| formula | symmetry | theory | result |
|---|---|---|---|
| C15H15FN2O2 | #2 | r²SCAN+rVV10 | effective electron mass at 17° to the [110] direction 6.9 m_e; effective electron mass at 16° to the [1−11] direction 16 m_e; effective electron mass at 19° to the [1−1−1] direction 40 m_e |
| BeF6Li4 | #9 | r²SCAN shifted to the HSE06 gap | energy at which direct absorption first reaches 1 per micrometre 10.31 eV; theoretical onset–gap separation (E_onset − E_gap) 0.02 eV; energy at which direct absorption first reaches 10 per micrometre 10.64 eV; linear absorption coefficient (direct transitions, 589 nm) 0.00 per μm; ideal solar cell efficiency η (thickness L = 0.5 μm, direct absorption) 0.0 % |
| Al2CuLa3O9 | #164 | DFT (r2SCAN) | theoretical direct gap Eg^dir 1.23 eV |
| Cu6Ga6Y | #71 | DFT (r2SCAN) | resistivity–mean free path product along the worst axis 17.0 ×10⁻¹⁶ Ω m² |
| B4Ca2CoRu3 | #115 | DFT (r2SCAN) | reflectivity at 450 nm 33 %; reflectivity at 550 nm 32 %; reflectivity at 633 nm 40 %; reflectivity at 650 nm 40 % |
| RbTl2HoCl6 | R3 | r²SCAN+rVV10 | ΔHf -2.03 eV per atom |
| BaP2Pd3 | #12 | DFT (r2SCAN) | resistivity–mean free path product along the worst axis 37.3 ×10⁻¹⁶ Ω m² |
| KPbSe2Tl | #12 | r²SCAN+rVV10 | Bader volume averaged over K sites 21.8 Å³; Bader volume averaged over Tl sites 33.8 Å³; Bader volume averaged over Pb sites 31.2 Å³; Bader volume averaged over Se sites 38.8 Å³ |